First-principles data

[PBEsol] La2PdSn3 (Cm) (remark: doubtful): electron-phonon coupling constant λ = 0.534, electrons' mean free path at 300 K = 2.539 nm